Computed values

low-density amorphous structure of InGaZnO₄ at 4.75 grams per cubic centimetre, Ga atom (bonded to 4 O; 3.68 Å from the defect) at an O vacancy holding one H (charge -1; as H on metal; the missing O was bonded to 2 In, 1 Ga and 1 Zn; nearest metals In at 1.7 Å, Ga at 2.0 Å, In at 2.4 Å, Zn at 2.7 Å and Zn at 3.4 Å)
functional: LAK on r2SCAN geometries
remark: such values missed their lab check; a learned potential made the glass; it may ionize in a larger cell; metals trap two of the electrons, and in HSE06 such forms are almost never as stable as charge +1
NQCC C_Q for Ga-71: 21.8 MHz

sulfur at the coincidence-lattice interface of copper (111) with the (0001) face of β-phase Si₃N₄, one solute atom per 0.50 nm², matched at 9:1 surface cells, rotated by 0°, Si3N4 strained by -0.3% and -0.3%
functional: RPBE
remark: the same calculation in r2SCAN missed its lab check; an idealized interface, with no sites tried inside the Si3N4; the conductor would break within itself first; the fracture surfaces are metastable; holds only for this coverage, as the guest rebuilds the face; includes a transfer of charge that parted faces wouldn't have
Δ(2γ_int) per solute atom in the Rice-Wang model, solute on the Si₃N₄ fracture surface (negative = embrittling): -0.21 eV

initially bare Si-Co-Si-trilayer-terminated CoSi₂(111) after adsorption of 12.8 Br per nm², removal of one surface atom as CoBr3(g), 1.10 nm² cell
functional: r2SCAN+rVV10
remark: not checked against measurements; a rebuilt layer, which a real surface needn't reach; an upper bound
energy cost of removal at the easiest site found, with any ligands abstracted from the surface: 4.78 eV

tetragonal O2 Ti1 in #136, cleavage along the (101) plane, rutile-type structure, cut between atomic planes 0.97 Å apart, with O outermost on both sides, reconstructed in a cell of 5.46 × 9.19 Å
functional: r2SCAN+rVV10 on r2SCAN geometries
remark: not checked against measurements; may depend on the slab's thickness
Griffith work of fracture after relaxation (both fracture surfaces together, lowest-energy structure identified by r2SCAN): 2.09 J/m²

free-standing α-Ga₂O₃(101̄0) thin film (corundum, R3̄c, 9 cation layers), indexed on a 5.0 × 5.0 × 13.4 Å cell, bare
functional: r2SCAN+rVV10
remark: not checked against measurements
layer-averaged cation Bader charge (cation layer 1 from the surface, mean of top and bottom): 1.86 e
layer-averaged cation Bader charge (cation layer 2 from the surface, mean of top and bottom): 1.96 e
layer-averaged cation Bader charge (cation layer 3 from the surface, mean of top and bottom): 1.97 e
layer-averaged cation Bader charge (cation layer 4 from the surface, mean of top and bottom): 1.97 e
layer-averaged cation Bader charge (cation layer 5 from the surface, mean of top and bottom): 1.98 e

α-Al2O3 in R-3c, interstitial N, net spin 2 μB at charge +1 and 1 μB at charge 0
functional: DD-r2SCAN
remark: the same atoms are lower as another defect
(+/0) thermodynamic transition level above the valence band edge: 3.50 eV
donor ionization energy (+/0): 6.65 eV

CH₃C(CH₂)NH₂ on the Al/Cu-terminated η2-CuAl(001) surface, with a the longest and b the shortest cell axis
functional: rev-vdW-DF2
ΔZPE of adsorption: 0.04 eV
q_Bader(ads): -1.44 e
ΔWF on adsorption, 1.23 nm² per adsorbate: -0.36 eV
ω_max of the adsorbate (harmonic): 3329 1/cm

AlI adsorbed on Al/Rh-terminated RhAl(110) precovered with 6.9 Cl per nm², 1.01 nm² cell
functional: optB88-vdW//rev-vdW-DF2
remark: the same calculation in rev-vdW-DF2 missed its lab check on clean surfaces; an adsorbed state may be short-lived
adsorption energy E_ads (negative = bound): -3.22 eV
ΔΔE_ads vs. clean surface (positive = weaker binding): -0.18 eV

reaction TiCpCl3* → Ti(cyclo[CCHCHCHCH])Cl3* + H* on Si/Ti-terminated C54-TiSi2(131) (axes a < b < c)
functional: rev-vdW-DF2
remark: this method puts whole depositions too far uphill; an adsorbate's ring lies on the surface, and has nearly left its metal; close to its periodic image, so may depend on the cell's size
reaction energy E_rxn, non-interacting separate adsorbates: -0.05 eV

polar orthorhombic (Pca21) Hf0.5Zr0.5O2 with Al on 6.25% of the cation sites and W on 3.12% of the cation sites, stress-free, one quasi-random Zr15Hf14Al2WO64 cell, uniform polarization reversal with the polar and spacer layers swapping roles
functional: r2SCAN+rVV10
remark: this method missed its lab check; another path to the same state is lower; real films switch at far lower fields
forward-switching intrinsic Ec, from the steepest gradient of the energy–polarization path: 9.7 MV/cm
intrinsic coercive field from the maximum slope of the switching path, backward: 9.4 MV/cm

reaction AlH(CH3)2* → Al(CH3)2* + H* on Al-terminated γ-TiAl(110) precovered with 7.3 Br per nm², 1.37 nm² cell
functional: harmonic transition-state theory on RPBE//rev-vdW-DF2
remark: the surface itself rearranges; the layer has a lower arrangement that the search missed; the barrier may be too high, as the path starts above the reactants' lowest state; the saddle has no imaginary mode on a rigid slab; may include a further rebuilding of the surface
log10 of the forward rate coefficient in s⁻¹ at 200 °C: 0.0
log10 of the forward rate coefficient in s⁻¹ at 300 °C: 2.2
log10 of the forward rate coefficient in s⁻¹ at 400 °C: 3.7

surface reaction CH₂CHCHC(a) → CHCHCHC(a) + H(a) on the Si termination of HfSi(210) (unit cell axes b < c < a)
functional: harmonic transition-state theory on RPBE//rev-vdW-DF2
log10 of the forward rate coefficient in s⁻¹ at 200 °C: 1.9
log10 of the forward rate coefficient in s⁻¹ at 300 °C: 3.9
log10 of the forward rate coefficient in s⁻¹ at 400 °C: 5.2
log₁₀(k_−1/s⁻¹), reverse step, per site with θ = 1 for each reacting adsorbate, T = 300 °C: 4.7

amorphous Al₂O₃ on cubic bixbyite In₂O₃(001), O atom (bonded to 2 Al at 1.84 to 1.96 Å and 1 In at 2.21 Å; 2.0 Å from the defect's centre; 0.5 Å into the amorphous Al2O3 from the interface) at an O vacancy (charge 0; 0.1 Å into the amorphous Al2O3 from the interface) in a stack
functional: HSE06 ΔSCF
remark: atoms' shifts narrowly missed their lab check; one small model of the interface; includes a wider rearrangement of the stack
O 1s CLS vs. the same atom with the defect absent: 0.81 eV

amorphous indium gallium zinc oxide with an atomic ratio of In:Ga:Zn = 2:1:2, O atom (bonded to 4 In; 3.75 Å from the defect) at an O vacancy (charge +2; the missing O was bonded to 1 In and 3 Zn; nearest metals Zn at 1.9 Å, Zn at 2.4 Å, Zn at 2.4 Å, In at 2.6 Å and Zn at 3.1 Å)
functional: HSE06 on r2SCAN geometries
remark: such values missed their lab check; a learned potential made the glass
¹⁷O C_Q: 4.24 MHz

CCCHCC adsorbed on Al/Co-terminated CoAl(110) precovered with 5.5 AlCl per nm², 0.91 nm² cell
functional: rev-vdW-DF2
nearest surface Co distance from adsorbate C: 1.92 Å
nearest surface Al distance from adsorbate C: 2.17 Å
d_max(C-C) within the adsorbate: 1.42 Å
C–H bond distance in the adsorbate: 1.10 Å

Si₀.₅Ge₀.₅(100)-(2×1) with its dimer atoms each bearing one H, etch step (*Ge)SiF3 + HF(g) + H2O(g) → *GeH + H2O(g) + SiF4(g) (HF breaking the last Si-Ge back bond, with H2O as the proton's relay; once the site has reacted with 2 HF), at a site where one Si atom starts bonded to F at 1.58, F at 1.59, F at 1.59, Ge at 2.37 Å, 1.22 nm² cell
functional: transition-state theory on ωB97M-V//r2SCAN+rVV10
remark: r2SCAN+rVV10 missed its lab check on barriers; a lower path may exist; one random arrangement of the alloy
common logarithm of the elementary-step rate constant in s⁻¹ at 25 °C, referenced to the adsorbed state: -10.7
common logarithm of the elementary-step rate constant in s⁻¹ at 250 °C, referenced to the adsorbed state: -1.6
common logarithm of the elementary-step rate constant in s⁻¹ at 600 °C, referenced to the adsorbed state: 3.2

loss of one H atom from adsorbed N₂H₄ to the Ir(211) surface, leaving NH₂NH* and H*, at a fluorine precoverage of 12.8 atoms per nm², 1.09 nm² cell
functional: r2SCAN+rVV10//rev-vdW-DF2
remark: the same calculation in rev-vdW-DF2 missed its lab check on clean surfaces' barriers; the layer rearranges into a higher form than its reference, and a lower one may exist
energy barrier for the surface reaction from the adsorbed initial state: 1.88 eV

surface reaction SiH₂I₂* → SiHI₂* + H* on CsCl-type RuSi (110), Ru/Si-terminated, carrying 12.3 O per nm² beforehand, 0.97 nm² cell
functional: optB88-vdW//rev-vdW-DF2
remark: the same calculation in rev-vdW-DF2 missed its lab check on clean surfaces' barriers; the layer has a lower arrangement that the search missed; the surface itself rearranges; counts from the reactant's rearranged layer; the search may have missed a lower arrangement of the layer; may include a further rebuilding of the surface; it binds differently on the clean surface; the clean surface's value is doubtful
ΔETS relative to the clean surface (gas-phase reference for both): 1.65 eV

SiGe (F-43m) with Cd on 3.12% of the Si sites (7.3×10²⁰ cm⁻³), ordered alloy, periodic array of neutral dopants, at the undoped r2SCAN lattice, no spin-orbit coupling
functional: TASK on r2SCAN geometries
remark: not checked against measurements; its carriers are neither clearly free nor bound
change in energy on doping of the lowest minority-spin level arising from the splitting of the conduction band edge: 0.065 eV
spectral weight of the lowest level of the split conduction band edge (minority spin): 87 %
doping-induced conduction-band-edge shift ΔEc for the second-lowest split component (minority spin): 0.212 eV
spectral weight of the second-lowest-energy component of the split conduction band minimum in the minority-spin channel: 9 %

Mo3Al in Pm-3n, Pd on Mo's site, rich limits set by the pure elements or spontaneous vacancies, ignoring other compounds
functional: PBEsol on r2SCAN geometries
remark: not checked against measurements
solution energy of Pd under Mo-rich conditions, relative to bulk Pd: 0.85 eV
solution energy of Pd under Al-rich conditions, relative to bulk Pd: 0.54 eV

Cu diffusion along the coincidence interface of Ru(0001) with N-terminated WC-type TaN(0001), matched at 16:13 surface cells, rotated by 13.9°, TaN strained by 2.2% and 2.2%
functional: r²SCAN
remark: this method missed its lab check; an idealized interface; not relaxed in its magnetic state
E(Cu_Ru + V_Ru pair) − E(most stable Cu state there): 0.52 eV

Mg1 O1, F-F pair (F_{O}–F_{O}), charge +1, spin 1/2, about D2h symmetry, nucleus: O with 6 Mg at 2.10 Å, 4.77 Å from the atom with the most spin, mean of 2 alike
functional: HSE06
remark: this charge is never the stable one
spin-up minus spin-down p occupation in the atom's PAW sphere: 0.001 electrons

antiparallel bilayer of MgCl2 on GaS midway between AbbA BaC and AbbA CbA stacking, sites lettered from the bottom, anions in capitals, strained to a common lattice
functional: LDA
remark: not checked against measurements
ΔE vs. AbbA BaC stacking: 10.45 meV per unit cell
vertical distance between the nearest atomic planes of adjacent layers: 3.145 Å
electrostatic potential of the top vacuum region relative to the bottom one: 102.4 mV

P on O's site in free-standing monolayer BiOCl
functional: rev-vdW-DF2
remark: such values missed their lab check
(2+/+) thermodynamic transition level above the valence band edge: 1.56 eV
(2+/+) thermodynamic transition level below the conduction band edge: 1.19 eV
position of the +2/+1 defect transition level relative to E_vac: -6.10 eV
(−/2−) thermodynamic transition level above the valence band edge: 3.61 eV
(−/2−) thermodynamic transition level below the conduction band edge: -0.86 eV
position of the -1/-2 defect transition level relative to E_vac: -4.05 eV